Calculated properties

Formula  Symmetry  System  Theory  Remark  Result
O(ads) on the Ir (100) facet  -  1.7 O/nm², most stable site  rev-vdW-DF2  this method missed its lab check on pure metals; the real surface reconstructs, unlike this one  adsorption energy (O taken from gaseous H2O minus H2, negative if exothermic) 0.40 eV
CO adsorbate on the Si-terminated (011) surface of PtSi (axis setting b < a < c) precovered with 15.8 Si atoms per nm²  -  lateral cell area: 1.58 nm²  optB88-vdW//rev-vdW-DF2  the same calculation in rev-vdW-DF2 missed its lab check on clean surfaces; the surface itself rearranges; the search may have missed a lower arrangement of the layer  adsorption energy (negative if bound) -1.01 eV; change in adsorption energy from the clean surface (positive if weaker) -0.40 eV
IrAl  Pm-3m  Cr diffusing by the vacancy mechanism, on the Ir sublattice, in a pair with one Ir vacancy  optB86b-vdW on r²SCAN geometries  not checked against measurements  solute-vacancy binding energy (positive if they attract) -0.31 eV
bare Cu(111)  -  reaction ZnEt* → Zn* + Et* (further dissociation; following ZnEt2 → ZnEt* + Et*; the grafted Zn is bonded to three Cu of the surface), 0.88 nm² cell  r²SCAN+rVV10  other bonds change too  zero-point correction to the activation barrier -0.05 eV; zero-point correction to the reaction energy -0.04 eV
amorphous 1:2:1 indium-gallium-zinc oxide  -  O atom (of those within 4 Å) whose 1s level changes most at an O vacancy holding one H (charge +1)  LAK on r²SCAN geometries  such values missed their lab check; a learned potential made the glass; some sites include a lasting rearrangement of the glass  size of the quadrupole coupling C_Q of ¹⁷O (mean over the 3 sites where it's bonded to 1 In, 1 Ga and 1 Zn) 5.47 MHz
[Ce(P2O7)(H2O)6]- in aqueous media  -  square antiprismatic, doublet, ligand bound by 2 phosphoryl O; ligand, in any protonation state: pyrophosphate  B3LYP-D4/C-PCM with no outer waters  -  O-H bond length of the most positive H 0.970 Å; zero-point energy 453.1 kJ/mol; coordination number of Ce 8
cubic boron arsenide  F-43m  H–As complex (H_i–As_B), C3v-symmetric defect, net charge +1  r²SCAN  the cell may be too small  bond length H-As (at the defect, 64-site cell, one k-point) 1.537 Å; net spin moment 0 μB
amorphous hydrogenated silicon carbide (a-SiC:H) containing 42 at.% hydrogen (Si40C44H60 model)  -  reaction Si-Si + H2S → Si-SH + H-Si of one molecule with one Si-Si bond, at one 2.39 Å bond picked for a low product, with the attacked Si bonded to 2 C and 2 Si, and the leaving Si to 1 H, 2 C and 1 Si at angles of 98°, 116° and 116° to the bond  r²SCAN on r²SCAN+rVV10 geometries  barely checked against measurements; the glass is a bond-switching model; other bonds change too; probably about 0.2 eV too low, to judge by coupled cluster on molecules  transition-state energy (relative to the free gas and the empty glass) 2.27 eV; activation barrier (from the molecule's lowest state beside the bond) 1.62 eV
otherwise clean InP(111)A with the 2×2 reconstruction  -  reaction Cl* + H* → HCl(g) (recombinative desorption) at two bonded surface atoms (In-Cl and P-H), lateral cell area of 1.80 nm²  r²SCAN+rVV10  this method missed its lab check on barriers  activation barrier 1.19 eV; reverse barrier (from the adsorbed products) 0.10 eV; overall barrier (largest rise from any state to a later one, desorption included) 1.46 eV
the gas-phase abstraction Hf(N(CH3)2)4 + CH3 → Hf(CH3NCH2)(N(CH3)2)3 + CH4  -  -  ωB97X-D3(BJ)  -  reaction entropy at 298 K and 1 bar 7.4 J/(mol K); zero-point contribution to the reaction enthalpy 3.8 kJ/mol
wurtzite AlN  P63mc  interstitial Co, charge -1, no free-carrier scattering, 1e20 defects/cm³  HSE06 (partly with r²SCAN force constants) + T-matrix and Boltzmann transport  the same calculation in r2SCAN missed its lab check on dopants that give free carriers; the defect's scattering is probably a little low; from a small supercell, whose images affect the defect strongly  mean phonon-defect scattering rate (2 THz) 1.1 ns⁻¹; mean phonon-defect scattering rate (3 THz) 9.3 ns⁻¹; mean phonon-defect scattering rate (4 THz) 120 ns⁻¹; mean phonon-defect scattering rate (6 THz) 94 ns⁻¹; mean phonon-defect scattering rate (8 THz) 140 ns⁻¹; mean phonon-defect scattering rate (12 THz) 150 ns⁻¹
aqueous conversion of [Sn(C6H4O2)2(H2O)2] (distorted octahedral, singlet, ligand bound by 4 phenolic O) to [Sn(C6H4O2)2(H2O)3] (pentagonal bipyramidal, singlet, ligand bound by 4 phenolic O)  -  balanced by liquid water; ligand, in any protonation state: catecholate  ωB97M-V/SMD//B3LYP-D4 with no outer waters  not checked against measurements  standard Gibbs energy change at 25 °C 24.8 kJ/mol
amorphous 2:3:1 indium-gallium-zinc oxide  -  O atom (bonded to 2 In and 1 Ga; 3.68 Å from the defect) at interstitial H (charge -1; as a hydroxyl; nearest metals In at 2.6 Å, Ga at 2.6 Å, In at 2.7 Å, Ga at 2.8 Å and In at 2.8 Å)  LAK on r²SCAN geometries  such values missed their lab check; a learned potential made the glass; metals trap two of the electrons, and in HSE06 such forms are almost never as stable as charge +1; includes a lasting rearrangement of the glass  quadrupole coupling C_Q of ¹⁷O 5.10 MHz
non-crystalline Ga2O3  -  O atom (bonded to 3 Ga; 3.38 Å from the defect) at an O vacancy holding one H (charge -1; as H on metal; the missing O was bonded to 3 Ga; nearest metals Ga at 1.6 Å, Ga at 1.9 Å, Ga at 2.1 Å, Ga at 3.2 Å and Ga at 3.4 Å)  LAK on r²SCAN geometries  such values missed their lab check; a learned potential made the glass; metals trap two of the electrons  quadrupole coupling C_Q of ¹⁷O 5.35 MHz
amorphous SiO2 surface with 4.1 OH groups per square nanometer  -  reaction O-H* + O-GeBr3* → (O)2GeBr2* + HBr (later ligand exchange; following O-H* + GeBr4 → O-GeBr3* + HBr; the grafted Ge is bonded to one O of the surface), lateral cell size 1.45 nm²  r²SCAN+rVV10  one patch of a glass that a learned potential made  zero-point correction to the activation barrier -0.14 eV; zero-point correction to the reaction energy (to the separated products) -0.14 eV
gas-phase dissociative ionization e⁻ + Mo(vtms)(CO)4 → Mo(vtms)(CO)3 + CO⁺ + 2 e⁻  -  vtms: vinyltrimethylsilane  ωB97M-V//ωB97X-D3(BJ)  not checked against measurements; a structure keeps a stray imaginary mode  thermochemical threshold energy at 0 K 15.36 eV
2-atom Au nanocluster on W(110) with O occupying threefold hollows in a (2×1) superstructure at 50% of a monolayer  -  unreacted adsorbed state  r²SCAN+rVV10  this method missed its lab check  energy of the heaped or upright form less the flat-lying form 1.51 eV
isolated Pd adatom at the A step of stepped Rh(111) (square microfacet)  -  -  transition-state theory on RPBE with PBEsol's prefactor  the same calculation in r2SCAN+rVV10 missed its lab check on barriers  rate per path of hopping along the step's foot (25 °C) 170000 s⁻¹; rate per path of hopping along the step's foot (100 °C) 5.2e+06 s⁻¹; rate per path of hopping along the step's foot (250 °C) 2.5e+08 s⁻¹; rate per path of hopping along the step's foot (400 °C) 2.2e+09 s⁻¹
clean Si(100)-p(2×2) with buckled dimers  -  band of the Si-Cl stretch of Cl bonded to Si (one mode per cell) at the reacting site after the step HfCl4 → HfCl3* + Cl*, A_cell = 1.2 nm²  rev-vdW-DF2  not checked against measurements; the product may have lower forms  infrared intensity (per cell, field normal to the surface) 15 km/mol
surface-hydroxylated anatase TiO2(001) (4.7 OH_t/nm²)  -  surface O atom (bonded to Ti; accepting an H bond from N, accepting 2 H bonds from O; 0.2 Å below the adsorbate-free surface's top heavy atom) beside reacted SiMe3(NEt2) (turned into C7H20NSi (with H from the slab, with no bond to the surface)), surface concentration Γ = 0.78 nm⁻²  r²SCAN ΔSCF on r²SCAN+rVV10 geometries  its lab check passed, but had no case like this; the real surface's full reconstruction is left out; other products may be lower  core-level O 1s binding energy (from the vacuum level of the adsorbate-free surface, calibrated to one measured line) 535.30 eV; core-level O 1s binding-energy shift (relative to the substrate's own line) -0.35 eV; initial-state part of the O 1s shift (relative to the substrate's own line) -0.62 eV; final-state (screening) part of the O 1s shift (relative to the substrate's own line) 0.27 eV
Si0.5Ge0.5(100)-(2×1), with one Cl on each dimer atom  -  etch step (*Si)2SiCl2 + Cl(g) → (*Si)SiCl3 + *Si• (Cl• breaking the Si-Si back bond; once the site has reacted with 1 Cl2), at a site where one Si atom starts bonded to Cl at 2.04, Cl at 2.06, Si at 2.33, Si at 2.34 Å, 1.22 nm² cell  rev-vdW-DF2//r²SCAN+rVV10  not checked against measurements; includes the strain of a crowded layer; its electronic state is in doubt; one random arrangement of the alloy; without the halogen atom's spin-orbit coupling  reaction energy (from the separated reactants to the product, at the best site found) -2.30 eV
gallium zinc oxide (amorphous, 2 Ga per 1 Zn)  -  Ga atom (bonded to 4 O; 3.94 Å from the defect) at interstitial H (charge -1; as a hydroxyl; nearest metals Ga at 2.4 Å, Zn at 2.5 Å, Zn at 2.7 Å, Ga at 3.2 Å and Ga at 3.2 Å)  r²SCAN  such values missed their lab check; a learned potential made the glass; metals trap two of the electrons  quadrupole coupling C_Q of ⁷¹Ga 18.1 MHz; field-gradient asymmetry η 0.28
interstitial H near the polar-face SiO2/4H-SiC interfaces, model 3  -  Si-face (0001) 4H-SiC/a-SiO2 interface 1, 1.4 Å on the SiO2 side, bonded to 1 C in the +1 state and to 1 C in the -1 state  HISS  one site in one model; its rebonding leaves an atom further out short of a bond; the same calculation in HSE06 missed its lab check  effective correlation energy U (charge 0) 1.20 eV
isolated Al adatom on the 4H SiC(0001) surface in which each top Si atom carries a single H  -  -  r²SCAN+rVV10  this method missed its lab check on barriers; may depend on the cell and k-mesh  hopping diffusion barrier in the easiest direction 0.023 eV
amorphous In-Ga-Zn oxide (In:Ga:Zn = 3:2:1)  -  O atom (bonded to 2 In and 1 Zn; to 2 In and 2 Zn without the defect; 1.91 Å from the defect) at an O vacancy (charge +2; the missing O was bonded to 2 In and 1 Ga; nearest metals Ga at 2.3 Å, In at 2.5 Å, In at 2.6 Å, Zn at 2.9 Å and In at 3.1 Å)  r²SCAN  such values missed their lab check; a learned potential made the glass; the sign means little, as η is near 1  quadrupole coupling C_Q of ¹⁷O -4.96 MHz; field-gradient asymmetry η 0.98
indium gallium oxide (amorphous, 2 In per 1 Ga)  -  In atom (bonded to 6 O; 2.69 Å from the defect) at interstitial H (charge +1; as a hydroxyl; nearest metals Ga at 2.6 Å, In at 2.7 Å, In at 2.8 Å, In at 2.8 Å and Ga at 3.1 Å)  r²SCAN  such values missed their lab check, which had only other elements; a learned potential made the glass; the sign means little, as η is near 1  quadrupole coupling C_Q of ¹¹⁵In -160 MHz; field-gradient asymmetry η 0.95
trigonal lithium niobate  -  Ni atom occupying a Nb lattice site (NiNb)  r²SCAN with HSE06 band edges  a charge may not be stable; such peaks were too low in GaN; this method missed its lab check on levels  emission peak if radiative (electron capture at charge -2) 1.74 eV
rhombohedral lanthanum aluminate  R-3c  Cu atom occupying an Al lattice site (CuAl), overall spin moment 0 μB when the defect charge is +2, 1 μB when it is +1  r²SCAN  the spin is unsure; one charge would lose its carrier to a band; the carrier changes its orbital on the way; such barriers missed their lab check, and real ones can be far lower  classical capture barrier from the configuration-coordinate curves (hole capture at charge +1) 0.15 eV; Marcus capture barrier (hole capture at charge +1) 0.15 eV
reaction Hf(CH3O)(MeCp)2(CH3)(g) + SiH3CH3(g) → HfSi(s) + 2 cyclo[C(CH2)CHCHCHCH](g) + HCHO(g) + 2 H2(g) + 2 CH4(g)  -  -  rev-vdW-DF2  this method missed its lab check, putting depositions too far uphill  electronic reaction energy 4.66 eV; reaction free energy with each gas at 1 bar (200 °C) 1.06 eV; reaction free energy with each gas at 1 bar (300 °C) 0.41 eV; reaction free energy with each gas at 1 bar (400 °C) -0.25 eV
surface reaction SiHCl3* → SiCl3* + H* on the (111) face of NiSi with mixed Ni–Si termination and 1.9 preadsorbed OCH(CH3)CH2N(CH3)2 per nm²  -  1.54 nm² cell, dmap: 1-dimethylamino-2-propoxide  RPBE//rev-vdW-DF2  the layer has a lower arrangement that the search missed; the barrier may be too low, as DFT didn't follow the whole path; the reactant is unbound in this method, so this means little  activation barrier from the adsorbed reactant 1.08 eV
PO(a) → O(a) + P(a) dissociation step on the Pt(111) facet  -  -  RPBE//rev-vdW-DF2  not checked against measurements  reaction energy (each species adsorbed separately) 1.38 eV
H/Ge(111) at a coverage of one H on every top-layer Ge atom  -  etch step (*Ge)SiH(OH)2 + HF(g) → *GeH + SiHF(OH)2(g) (HF breaking the last Si-Ge back bond), 1.25 nm² slab model  HSE06-D3(BJ)//r²SCAN+rVV10 with a CCSD(T) cluster correction  r2SCAN+rVV10 missed its lab check on barriers  activation barrier (from the adsorbed state) 1.75 eV; transition-state energy (relative to the separated reactants) 1.35 eV; reverse barrier (from the adsorbed products) 2.75 eV